{"formula": "bare Co(0001)", "case": "reaction Ru(EtCp)2 → C14H17Ru* + H* (by C-H scission; Ru(EtCp)2 = bis(ethylcyclopentadienyl)ruthenium) at a full inhibitor layer of bis(dimethylamino)dimethylsilane (bound by SiMe2(NMe2)2 → SiC6H17N2* + ½ H2; 0.7 per nm²), 1.47 nm² cell", "xc": "r²SCAN+rVV10", "remark": "the inhibitors move aside, over an unknown barrier", "Bader charge of the reacting Co atom at the transition state [e]": 0.00, "Bader charge of the reacting C atom at the transition state [e]": -0.35, "Bader charge of the reacting H atom at the transition state [e]": -0.02}